Computed values

S3SiSn in #161 by r2SCAN+rVV10 (remark: doubtful) -> hole mass (harmonic mean over directions) 0.358 m_e
CI6Si2Y6 in #12 by r2SCAN+D3(BJ) -> hole mass (harmonic mean over directions) 0.637 m_e, energy of mixing from Y2CI2 and Y2SiI2 in the R-3m structure 24.14 meV/atom
AsNa5O4Te in #129 by hybrid DFT (HSE06) (remark: doubtful) -> hole mass (harmonic mean over directions) 1.735 m_e
SrYAgSe3 in P21/m by DFT (PBEsol) -> hole mass (harmonic mean over directions) 0.533 m_e, shear modulus (Hill average) 25.84 GPa, Young's modulus (Hill average) 65.81 GPa, Poisson's ratio (Hill average) 0.273, longitudinal speed of sound in a polycrystal 3.811 km/s
BaSb2Ga2O7 in R32 by DFT-LDA (remark: doubtful) -> hole mass (harmonic mean over directions) 1.404 m_e
As3BiF4Sr4Zn4 in #107 by DFT (r2SCAN) (remark: doubtful) -> hole mass (harmonic mean over directions) 0.341 m_e
As2Cs2In2O in #12 by MS-PBEl (remark: doubtful) -> hole mass (harmonic mean over directions) 0.492 m_e
Al3AsGaPSb2 in #8 by WC -> hole mass (harmonic mean over directions) 0.170 m_e
Ga6In2SSe7 in #8 by r2SCAN+D3(BJ) -> hole mass (harmonic mean over directions) 0.322 m_e
Ca3N4O8Ta4Zn in #111 by DFT (PBEsol) -> hole mass (harmonic mean over directions) 0.405 m_e
O8Si3Sn in #115 by DFT (r2SCAN) (remark: doubtful) -> hole mass (harmonic mean over directions) 2.340 m_e
SSb4Te5 in #8, two-dimensional crystal, 2L by rVV10 (remark: doubtful: the gap is so narrow that the bands may be inverted) -> hole mass (harmonic mean over directions) 0.290 m_e